DFT (PBEsol) gives In3Al2AsSb4 (space group R3m) (+1% biaxial strain in the (10-10) plane) a calculated bandgap of 0.00 eV.